Calculated properties

crystal	space group	case	theory	remark	result
Cl2 adsorbed on the clean AlN(10-10) surface	-	coverage 1.08 per nm², intact	r2SCAN+rVV10	at best metastable, as a reacted form is lower in r2SCAN+rVV10	shortest bond from adsorbate Cl to surface Al 2.23 Å; largest change in Cl-Cl bond length on adsorption 0.254 Å
bare Al(111) surface	-	band of the Al-Cl stretch of Cl bonded to Al and Mo (mixed with the motion of the slab's own bonds; the lower in wavenumber of 2 such; 2 modes per cell) at the reacting site after the step MoCl4* → MoCl3* + Cl* (earlier: MoCl5 dissociates at its bond to Cl), 1.1 nm² cell	PBEsol	the product may have lower forms	mean length of the stretching bonds 2.254 Å
rock-salt magnesium oxide	-	N(O) defect, net spin 2 μB at charge +1 and 1 μB at charge 0	DD-r2SCAN	such values missed their lab check	vertical emission energy if radiative (electron capture at charge +1) 5.10 eV; vertical photoionization energy (electron release from charge 0) 7.75 eV; vertical emission energy if radiative (hole capture at charge 0) 0.87 eV; vertical photoionization energy (hole release from charge +1) 3.52 eV
the aqueous cleavage of the Si-N bond of Si(OSiH3)(NH2)2-NHSiH3 (a cluster model of silicon oxynitride) by H2PO4⁻	-	3 further explicit waters, etchant at 1 mol/L, associative path	PBE0-D3(BJ)/SMD//B3LYP-D4	this method missed its lab check	Gibbs energy of the product complex relative to the separated reactants (25 °C) -25.6 kJ/mol
the reaction AlH3(N(CH3)3)* → AlH3* + N(CH3)3* on Al/Ni-terminated NiAl(110) precovered with 2.4 dmap per nm²	-	1.64 nm² cell, dmap: 1-dimethylamino-2-propoxide	r2SCAN+rVV10//rev-vdW-DF2	the same calculation in rev-vdW-DF2 missed its lab check on clean surfaces' barriers; the layer has a lower arrangement that the search missed; the barrier may be far too high, as the path may not begin at the reactant's lowest pose	activation barrier from the adsorbed reactant 0.77 eV
β-Si3N4(0001) with 6.0 NH2 and 6.0 NH per nm²	-	reaction N-Ti(NH2)2(NMe2)* + NH3 → N-Ti(NH2)3* + HNMe2 (co-reactant's ligand exchange; following N-H* + Ti(NMe2)4 → N-Ti(NMe2)3* + HNMe2 and then N-Ti(NMe2)3* + NH3 → N-Ti(NH2)(NMe2)2* + HNMe2 and then N-Ti(NH2)(NMe2)2* + NH3 → N-Ti(NH2)2(NMe2)* + HNMe2; the grafted Ti is bonded to one NH of the surface), 1.50 nm² cell	HSE06-D3(BJ)//r2SCAN+rVV10	-	calculated gap of the thin slab with its surface states (before the step) 4.13 eV; highest occupied level of the slab (before the step, relative to vacuum) -5.03 eV; lowest unoccupied level of the slab (before the step, relative to vacuum) -0.90 eV; calculated gap of the thin slab with its surface states (at the transition state) 3.76 eV; calculated gap of the thin slab with its surface states (after the step, with any gaseous product gone) 4.05 eV; highest occupied level of the slab (after the step, with any gaseous product gone, relative to vacuum) -4.91 eV
wurtzite beryllium oxide	-	Gd(Be) defect	HSE06	the carriers may be the host's own; this method missed its lab check on levels	zero phonon line (hole capture at charge 0) 7.59 eV; relaxation energy (hole capture at charge 0) 1.08 eV; mean phonon energy (hole capture at charge 0) 104 meV; lower bound on the Huang Rhys factor (hole capture at charge 0) 10.3; classical barrier to nonradiative capture (hole capture at charge 0) 9.88 eV; emission peak if radiative (hole capture at charge 0) 6.52 eV
α-quartz germanium dioxide	#152	Mg(Ge) defect, net spin 0 μB at charge 0 and 1 μB at charge -1, in a metastable form at charge 0	HISS	it has rearranged away from the named sites; a lower electronic state was found; such values missed their lab check	relaxation energy (charge 0, from the geometry of charge -1) 3.21 eV
amorphous In-Ga-Zn-O (In:Ga:Zn = 3:2:1)	-	O atom (of a hydroxyl; neighbours In at 2.16 Å (which has 6 O), In at 2.30 Å (5 O), In at 2.37 Å (6 O); H at 0.979 Å; 0.98 Å from the defect) at interstitial H (charge +1; as a hydroxyl; nearest metals In at 2.5 Å, In at 2.5 Å, In at 2.6 Å, In at 3.1 Å and Ga at 3.3 Å)	r2SCAN with half a core hole	such values missed their lab check; a learned potential made the glass	shift of the onset of the O K-edge absorption (relative to the same atom without the defect) 2.16 eV; shift of the centroid of the O K-edge absorption (relative to the same atom without the defect) 1.58 eV
SiH3N(CH3)2 adsorbed on Cl-precovered (8.9 nm⁻²) Si-terminated Mo3Si(110)	-	1.35 nm² cell	rev-vdW-DF2	this method missed its lab check on clean surfaces; it binds differently on the clean surface	change in adsorption energy from the clean surface (positive if weaker) 1.83 eV
CH2CHCH2 adsorbed on the Al-terminated Ni2Al3(10-11) surface	-	-	optB88-vdW//rev-vdW-DF2	the same calculation in rev-vdW-DF2 missed its lab check	formation energy (against CH4(g) and H2(g)) 1.49 eV
amorphous InGaZnO4 with 6.9 OH/nm²	-	band of the umbrella of CH3 bonded to C (mixed with the wag of CH2 bonded to C and N; 2 modes per cell) at the reacting site before the step O-H* + O-SiH2(NEt2)* → (O)2SiH2* + HNEt2 (earlier: SiH2(NEt2)2 binds at O-H and loses NEt2 as HNEt2), 1.2 nm² cell	r2SCAN+rVV10	such values missed their lab check in r2SCAN+rVV10; one small patch, and a learned potential made the glass	harmonic wavenumber of the band's lowest mode 1384 cm-1; harmonic wavenumber of the band's highest mode 1391 cm-1
in-plane Cl diffusion along the coincidence interface between Ir(111) and Si-terminated 3C-SiC(111)	-	matched at 4:3 surface cells, rotated by 30°, SiC strained by 1.9% and 1.9%	r2SCAN	this method missed its lab check; an idealized interface	segregation energy from its most stable site in bulk Ir (negative if bound) -2.38 eV
amorphous Ga-Zn oxide (Ga:Zn = 1:2)	-	Zn atom (bonded to 4 O; 3.33 Å from the defect) at an O vacancy holding one H (charge +1; as H on metal; the missing O was bonded to 4 Zn; nearest metals Zn at 1.7 Å, Zn at 1.9 Å, Zn at 2.1 Å, Zn at 2.4 Å and Zn at 3.4 Å)	HSE06 on r2SCAN geometries	such values missed their lab check; a learned potential made the glass; the sign means little, as η is near 1	quadrupole coupling C_Q of ⁶⁷Zn -16.2 MHz
hydroxylated β-Ga2O3(010) surface (5.8 terminal OH nm⁻², 5.8 bridging OH nm⁻²)	-	reaction OH* + MeOH → OMe* + H2O (surface group's replacement), 1.37 nm² cell	transition-state theory on RPBE//r2SCAN+rVV10	not checked against measurements; the barrier may be largely the molecule's release from another site	log10 of the rate of crossing the barrier in s⁻¹ (from the gas at 1 Torr, per free site, 100 °C) -6.3; log10 of the rate of crossing the barrier in s⁻¹ (from the gas at 1 Torr, per free site, 200 °C) -4.8; log10 of the rate of crossing the barrier in s⁻¹ (from the gas at 1 Torr, per free site, 300 °C) -3.8; log10 of the rate of crossing the barrier in s⁻¹ (from the gas at 1 Torr, per free site, 400 °C) -3.0
the reaction Co(tmeda)Cl2* → Co(CH3N(CH2)CH2CH2N(CH3)CH3)Cl2* + H* on Si-terminated CoSi2(111) precovered with 5.4 CH3 per nm²	-	1.49 nm² cell, tmeda: tetramethylethylenediamine	r2SCAN+rVV10//rev-vdW-DF2	the same calculation in rev-vdW-DF2 missed its lab check on clean surfaces' barriers; the surface itself rearranges	activation barrier from the adsorbed reactant 1.24 eV; energy of the transition state less that on the clean surface, both relative to the gas 0.45 eV
4H-silicon carbide	-	C(i)–F(i) center, 4H polytype, charge -3, atom: Si with 5 C at 1.82 to 1.98 Å, 2.0 Å from the defect	PBEsol ΔSCF on r2SCAN geometries	such values missed their lab check; the frozen core may make Si's shifts 10 to 20% too large	core-level Si 2p binding-energy shift (relative to the same site in the perfect crystal) -1.38 eV; core-level Si 2p binding-energy shift (relative to the mean over Si's sites in the perfect crystal) -1.36 eV
antimonselite (antimony selenide)	-	Zn(i) defect, with the pure elements as reservoirs	rev-vdW-DF2 with HSE06 band edges	a lower state may be missing; not checked against measurements	formation energy with Fermi level in mid gap -0.31 eV; most stable charge with Fermi level in mid gap 2 e
hexagonal gallium nitride	-	Cd(Ga)–Mg(Ga) center, net spin 1 μB at charge -1 and 0 μB at charge -2	HSE06	the pair isn't bound at some charges; such barriers missed their lab check, and real ones can be far lower	classical capture barrier from the configuration-coordinate curves (electron capture at charge -1) 0.92 eV; Marcus capture barrier (electron capture at charge -1) 1.37 eV; Marcus capture barrier (hole capture at charge -2) 0.23 eV
gas-phase formation of SiCl3OCH2CH3 and HCl from SiCl4 and CH3CH2OH by protonolysis	-	-	transition-state theory with Eckart tunneling on ωB97M-V//ωB97X-D3(BJ)	this method missed its lab check on rates; part of the path wasn't followed, so the barrier may be higher	log10 of the reaction probability per collision (100 °C, high-pressure limit) -13.7; log10 of the reaction probability per collision (200 °C, high-pressure limit) -12.0; log10 of the reaction probability per collision (300 °C, high-pressure limit) -10.8; log10 of the reaction probability per collision (400 °C, high-pressure limit) -10.0
amorphous In-Ga-Zn-O (In:Ga:Zn = 1:1:2)	-	O atom (bonded to 2 Ga and 1 Zn; 3.85 Å from the defect) at an O vacancy with one H 4.3 Å away (charge -1; as H on metal; the missing O was bonded to 2 In and 2 Zn; the metals nearest to the vacant site are In at 1.7 Å, Zn at 1.9 Å, Zn at 2.0 Å, Zn at 2.6 Å and Zn at 3.3 Å)	r2SCAN	such values missed their lab check; a learned potential made the glass; it may ionize in a larger cell; metals trap two of the electrons, and in HSE06 such forms are almost never as stable as charge +1; includes a lasting rearrangement of the glass	quadrupole coupling C_Q of ¹⁷O -4.27 MHz; field-gradient asymmetry η 0.52
In2O3 (amorphous)	-	O atom (bonded to 4 In at 2.13 to 2.37 Å), defect-free, quenched sample 6	HSE06 on r2SCAN geometries	such values missed their lab check; a learned potential made the glass	quadrupole coupling C_Q of ¹⁷O -2.47 MHz
sapphire (alumina)	-	C(O)–F(O) center, charge +1, spin 1, about C1 symmetry, nucleus: C with 4 Al at 1.93 to 2.10 Å, part of the defect and with the most spin	PBEsol on HSE06 geometries	the ground state is unsure	isotropic ¹³C hyperfine coupling a 28.2 MHz; axial ¹³C hyperfine coupling b (A∥ = a + 2b) -31.9 MHz; net spin on the atom (in its Voronoi cell) 1.340 electrons
hafnium disilicide	#63	free-standing 0.58 nm diameter [001] nanowire, 6 atoms per repeat, as Hf2Si4, in a competing spin state with moments of up to 0.4 μB that sum to 0.8 μB	r2SCAN	not checked against measurements; its moments are unsure; another spin state competes	ballistic conductance per cross-sectional area (300 K, current along the wire) 0.685 ×10¹⁵ S/m²